First-principles data

## polar orthorhombic (Pca21) ZrO2 with Ga on 6.25% of the cation sites and Nb on 6.25% of the cation sites, stress-free, one quasi-random Zr28Ga2Nb2O64 cell, single domain, axis 1 the long one and 3 along the polarization as counted from fluorite
DFT (r2SCAN) results
remark: not checked against measurements
piezoelectric constant d33: -1.9 pm/V
piezoelectric constant d31: -8.5 pm/V
piezoelectric constant d32: -3.3 pm/V
piezoelectric constant d15: -6.9 pm/V
piezoelectric constant d24: 12.2 pm/V
piezoelectric constant d33,f of a clamped film (along c): -4.80 pm/V

## polar Pca2₁ ZrO2 with cation-site fractions of 3.12% Mg and 6.25% Ta, fully relaxed (zero stress), one Zr29Ta2MgO64 SQS realization, single ferroelectric domain, Voigt axes 1 ∥ long lattice vector and 3 ∥ P counted from fluorite
DFT (r2SCAN) results
remark: not checked against measurements
piezoelectric constant d33: -2.0 pm/V
piezoelectric constant d31: -5.0 pm/V
piezoelectric constant d32: -2.8 pm/V
piezoelectric constant d15: -4.3 pm/V
piezoelectric constant d24: 8.7 pm/V
piezoelectric constant d33,f of a clamped film (along c): -4.09 pm/V

## wurtzite-structure GaN containing 25 at.% zinc and 25 at.% hafnium relative to total cations, fully relaxed, single Ga24Zn12Hf12N48 SQS, single domain
DFT-LDA results
remark: the same calculation in r2SCAN+rVV10 missed its lab check
piezoelectric constant d33: 25.4 pm/V
piezoelectric constant d31: -9.2 pm/V
piezoelectric constant d15: -4.1 pm/V
piezoelectric constant d33,f of a clamped film (along c): 13.66 pm/V

## wurtzite AlN:La with 8.33% cation substitution and La columns running along the c axis, no external stress, supercell composition Al44La4N48, one polar domain
DFT (r2SCAN) results
remark: the same calculation in r2SCAN+rVV10 missed its lab check
piezoelectric constant d33: 3.4 pm/V
piezoelectric constant d31: -1.7 pm/V
piezoelectric constant d15: -4.8 pm/V
piezoelectric constant d33,f of a clamped film (along c): 2.55 pm/V

## wurtzite-structure GaN containing 16.7 at.% beryllium and 16.7 at.% tin relative to total cations, fully relaxed, single Ga32Be8Sn8N48 SQS, single domain
DFT-LDA results
remark: the same calculation in r2SCAN+rVV10 missed its lab check
piezoelectric constant d33: 3.6 pm/V
piezoelectric constant d31: -1.8 pm/V
piezoelectric constant d15: -3.5 pm/V
piezoelectric constant d33,f of a clamped film (along c): 2.58 pm/V

## wurtzite Al0.75Sc0.25N co-doped with Si on 2.08% of cation sites and C on 2.08% of anion sites, fully relaxed, single Al35Sc12SiCN47 SQS, single domain
DFT (PBEsol) results
remark: the same calculation in r2SCAN+rVV10 missed its lab check
piezoelectric constant d33: 19.1 pm/V
piezoelectric constant d31: -6.9 pm/V
piezoelectric constant d15: -2.8 pm/V
piezoelectric constant d33,f of a clamped film (along c): 11.04 pm/V

## wurtzite-structure AlN containing 16.7 at.% magnesium and 16.7 at.% titanium relative to total cations, fully relaxed, single Al32Mg8Ti8N48 SQS, single domain
DFT (PBEsol) results
remark: the same calculation in r2SCAN+rVV10 missed its lab check
piezoelectric constant d33: 13.5 pm/V
piezoelectric constant d31: -5.0 pm/V
piezoelectric constant d15: -2.7 pm/V
piezoelectric constant d33,f of a clamped film (along c): 8.43 pm/V

## wurtzite GaN with Y on 41.7% of the cation sites, stress-free, one quasi-random Ga28Y20N48 cell, single domain
r²SCAN+rVV10 results
remark: this method missed its lab check
piezoelectric constant d33: 24.9 pm/V
piezoelectric constant d31: -10.8 pm/V
piezoelectric constant d15: -6.5 pm/V
piezoelectric constant d33,f of a clamped film (along c): 11.20 pm/V